First-principles data

Zr₄SiC₂ (Cmcm), Cl-for-C substitution (ClC), 1 in 8 by r2SCAN+SOC (remark: doubtful: it includes the strain energy of another functional's geometry) => ΔE_sub 0.2 eV
In₄NPAs₂ (Pm), Zn-for-In substitution (ZnIn) (site 1 of 4), 1 in 16 by r2SCAN+SOC (remark: doubtful: it includes the strain energy of another functional's geometry) => ΔE_sub 0.5 eV
wurtzite AlN, Cr-for-Al substitution (CrAl), 1 in 36 by r2SCAN+rVV10 => ΔE_sub 3.5 eV
CaCu₂O₃ (Pmmn), Ag-for-Cu substitution (AgCu), 1 in 16 by GGA-PBEsol => ΔE_sub 0.9 eV
Ba₂CuO₃ (Immm), As-for-O substitution (AsO) (next to 2 Cu), 1 in 15 by vdW-DF (remark: doubtful: it includes the strain energy of another functional's geometry) => ΔE_sub 5.5 eV
SrGe₂ (R3̄m), Sn-for-Ge substitution (SnGe) (site 1 of 2), 1 in 16 by GGA-PBEsol => ΔE_sub 0.0 eV
YAlO3 (Pnma), Co substituting for Al, 1 in 8 by r²SCAN (remark: doubtful: two programs disagree under PBEsol) => ΔE_sub 5.9 eV
BaSi2 (P6/mmm), Au substituting for Si, 1 in 24 by PET-OMAD-S (machine-learned potential) => ΔE_sub -1.4 eV
SbAsS₃ (Pnma), Hg-for-Sb substitution (HgSb), 1 in 8 by rVV10 => ΔE_sub 1.4 eV
Cr₅BSi₃ (P6₃/mcm), Ti-for-Cr substitution (TiCr) (8-fold site), 1 in 20 by BEEF-vdW (remark: doubtful: it includes the strain energy of another functional's geometry) => ΔE_sub -0.3 eV
MgLa2Zn (P4/mmm), Zr substituting for La, 1 in 16 by r²SCAN => ΔE_sub 0.9 eV
AgIn5S4Se4 (P-42m), Al substituting for In (next to 2 S and 2 Se), 1 in 10 by GGA-PBEsol => ΔE_sub -0.9 eV